Computed values

## low-density a-InGaZnO4 (ρ = 5.24 g/cm³), O atom (bonded to 2 In, 1 Ga and 1 Zn; 3.50 Å from the defect) at interstitial H (charge -1; as a hydroxyl; nearest metals Zn at 2.6 Å, In at 2.7 Å, In at 2.7 Å, Ga at 3.0 Å and Ga at 3.3 Å)
DFT (r2SCAN) results
remark: such values missed their lab check; a learned potential made the glass; metals trap two of the electrons, and in HSE06 such forms are almost never as stable as charge +1; includes a lasting rearrangement of the glass
quadrupole coupling C_Q of ¹⁷O: 3.10 MHz
field-gradient asymmetry η: 0.07